Calculated properties

## ferroelectric Pca2_1 Hf0.5Zr0.5O2(001) film sandwiched between Ti-terminated TiN(111) electrodes under short-circuit conditions, 8 cation planes thick, ordered alloy, rock-salt TiN strained to fit the film, abrupt single-domain model, polarization counted from cubic fluorite, with 1/6 O removed for each outermost cation at its top interface, polarized toward the top interface
PBEsol on r2SCAN+rVV10 geometries results
remark: not checked against measurements; the reference film became distorted at an interface; includes any change in the interface's reconstruction
energy change from the stoichiometric interface (relative to O2 at 0 K, uncorrected): 6.17 eV per O removed

## Y4Rh9Si5 (space group R-3m), r2SCAN structure
r2SCAN with spin–orbit coupling + Boltzmann transport with a constant relaxation time results
remark: the same calculation in r2SCAN missed its lab check on Hall coefficients for a constant mean free path; so anisotropic that a polycrystal's value can lie far from the mean
ordinary weak-field Hall coefficient at 295 K (negative if electron-like) (field along a): 4.32 ×10⁻¹⁰ m³/C
ordinary weak-field Hall coefficient at 295 K (negative if electron-like) (field along c): 8.50 ×10⁻¹⁰ m³/C
ordinary weak-field Hall coefficient at 295 K (negative if electron-like) (averaged over directions): 5.71 ×10⁻¹⁰ m³/C

## adlayer of dmbd on Ru(0001), 1.02 nm² cell, dmbd: 2,3-dimethylbutadiene
optB88-vdW//rev-vdW-DF2 results
remark: not checked against measurements; a forced packing, past saturation
mean adsorption energy per adsorbate (negative if bound) (3.9 per nm²): -0.69 eV

## amorphous Si3N4 with 4.3 NH2 and 4.3 NH per nm², (tert-butyl)phosphine adsorbed, 1.16 nm² cell
r2SCAN+rVV10 results
remark: one patch of a glass that a learned potential made; the slab has a lower form
change in the cell's dipole moment on adsorption (positive if its positive end points outward): 0.04 e Å
zero-point correction to the adsorption energy: 0.02 eV
harmonic entropy of adsorption (250 °C, 1 bar): -155 J/(mol K)

## Fe in place of Ti paired with a vacancy of O at the head-to-tail 90° domain wall on (101) in tetragonal PbTiO3, charge +1, defect at (0.5, 0.5, 0.5) and (0.5, 0.5, 1) of the non-polar parent's cell, one defect per 89 Å² of wall
r2SCAN+rVV10 results
remark: not checked against measurements; a lower bound
barrier for the same area of wall without the defect: 0.043 eV

## amorphous Ga2O3, Ga atom (bonded to 4 O; 3.52 Å from the defect) at an O vacancy holding one H (charge +1; as H on metal; the missing O was bonded to 3 Ga; nearest metals Ga at 1.8 Å, Ga at 2.0 Å, Ga at 2.9 Å, Ga at 3.0 Å and Ga at 3.4 Å)
LAK on r2SCAN geometries results
remark: such values missed their lab check; a learned potential made the glass
quadrupole coupling C_Q of ⁷¹Ga: -12.8 MHz

## clean (100) surface of silicon with p(2×2) ordering of buckled dimers, Si atom (bonded to 3 C and N) of intact adsorbed SiMe3(NMe2), surface concentration Γ = 0.85 nm⁻²
HSE06 ΔSCF on r2SCAN+rVV10 geometries results
remark: not checked against measurements
core-level Si 2p3/2 binding-energy shift (relative to Si bonded to N and 3 C in gaseous SiMe3(NMe2)): 0.82 eV

## amorphous indium gallium zinc oxide with an atomic ratio of In:Ga:Zn = 1:3:6, O atom (bonded to 1 In, 1 Ga and 2 Zn; 3.99 Å from the defect) at interstitial H (charge +1; as a hydroxyl; nearest metals Zn at 2.4 Å, Zn at 2.5 Å, Zn at 2.7 Å, Ga at 2.9 Å and In at 2.9 Å)
r2SCAN results
remark: such values missed their lab check; a learned potential made the glass
quadrupole coupling C_Q of ¹⁷O: -3.19 MHz
field-gradient asymmetry η: 0.27

## gaseous Fe(CO)3(NH3), name: amminetricarbonyliron
r2SCAN-D4//ωB97X-D3(BJ) results
remark: not checked against measurements; a ground state's spin is unsure
adiabatic ionization energy: 7.17 eV

## Si–O bond scission in aqueous Si(OSiH3)(OH)F-OSiH3, a molecular model of SiO2, by H2O with the aid of H3PO4, with 3 extra explicit water molecules and 1 M etchant, via an associative route
ωB97M-V/SMD//B3LYP-D4 results
remark: this method missed its lab check; the change with temperature is unreliable
Gibbs energy barrier at 80 °C (largest rise from the reactants or any minimum reached first): 76.8 kJ/mol
log10 of the Eyring rate per bond in s⁻¹ (80 °C, 1 mol/L of etchant): 1.5
Gibbs energy barrier at 160 °C (largest rise from the reactants or any minimum reached first): 94.7 kJ/mol
log10 of the Eyring rate per bond in s⁻¹ (160 °C, 1 mol/L of etchant): 1.5

## rutile cell of 8 TiO2 formula units with substitution of 2 Y for Ti and 2 Cl for O, lowest arrangement found, stress-free, space group Imma, the ideal rutile cell's axes a ≤ b
LDA results
remark: the same calculation in r2SCAN+rVV10 missed its lab check; undoped rutile TiO2 comes out much too soft
soft-mode frequency along a: 94 cm-1
soft-mode frequency along b: 94 cm-1
soft-mode frequency along c: 216 cm-1
soft-mode share of the ionic permittivity along a: 0.13
soft-mode share of the ionic permittivity along b: 0.13
soft-mode share of the ionic permittivity along c: 0.13

## monoclinic HfO2 (space group P21/c), Ta on Hf's site, charge +1
r2SCAN results
remark: such values missed their lab check
initial-state O 1s binding-energy shift from the perfect crystal (one atom 1.9 Å from the defect's centre): 0.80 eV
initial-state O 1s binding-energy shift from the perfect crystal (one atom 2.0 Å from the defect's centre): 0.63 eV
initial-state O 1s binding-energy shift from the perfect crystal (mean over 3 atoms 2.1 Å from the defect's centre): 0.52 eV
initial-state O 1s binding-energy shift from the perfect crystal (one atom 2.2 Å from the defect's centre, the lower in value of 2 sorts there): 0.30 eV
initial-state O 1s binding-energy shift from the perfect crystal (one atom 2.2 Å from the defect's centre, the higher in value of 2 sorts there): 0.44 eV
initial-state O 1s binding-energy shift from the perfect crystal (one atom 3.6 Å from the defect's centre): 0.18 eV

## clean surface of InGaZnO4 in the amorphous phase, C atom (bonded to 2 H and C, and to Ga of the surface) of intact adsorbed C2H4, surface concentration Γ = 0.86 nm⁻²
HSE06 ΔSCF on r2SCAN+rVV10 geometries results
remark: not checked against measurements; one small patch, and a learned potential made the glass; a bond of the surface opens
core-level C 1s binding-energy shift (relative to C bonded to 2 H and C in gaseous C2H4): -1.30 eV

## reaction TiCl3(NCO)(g) + e⁻ → TiCl3⁺(g) + NCO(g) + 2e⁻
PBE0-D3(BJ)//ωB97X-D3(BJ) results
remark: not checked against measurements
thermochemical threshold energy at 0 K: 12.95 eV

## Cr_Mo point defect in suspended monolayer 2H-MoS2
r2SCAN+rVV10 results
remark: not checked against measurements
formation energy when neutral (from bcc Cr and bcc Mo): 1.13 eV

## molybdenum (space group Im-3m), Ag solute atom at the (110) surface, unreconstructed vicinal (5 4 -1) surface, steps along [1-11], terrace width 11.5 Å, one Ag per 8.1 Å of step length, Ag substituting for a step-edge Mo atom
PBEsol results
remark: converged only to about 0.04 eV
change in the work function from the clean surface's: 0.01 eV